Computed values

r2SCAN ΔSCF on r2SCAN+rVV10 geometries predicts that a Si atom (in Cl3Si; bonded to 3 Cl, and to Si of the surface) of the adsorbed product of the step Si-H* + SiCl4 → Si-SiCl3* + HCl on dimerized Si(100) (2×1) with a monolayer of H, one on each dimer atom (θ = 0.85 nm⁻²) (remark: its lab check passed, but had no case like this; the product may have lower forms) has a core-level Si 2p3/2 binding energy (from the vacuum level of the adsorbate-free surface, calibrated to one measured line) of 107.01 eV, a core-level Si 2p3/2 binding-energy shift (relative to the substrate's own line) of 3.16 eV, an initial-state part of the Si 2p3/2 shift (relative to the substrate's own line) of 2.21 eV and a final-state (screening) part of the Si 2p3/2 shift (relative to the substrate's own line) of 0.95 eV.